Calculated properties

PBEsol run on Zn₂Hg₃Te₅ (space group I4̄m2) finished: elastic constant C44 = 23.85 GPa, Poisson's ratio (Hill average) = 0.332, longitudinal speed of sound in a polycrystal = 3.066 km/s, transverse speed of sound in a polycrystal = 1.538 km/s, elastic Debye temperature = 162.2 K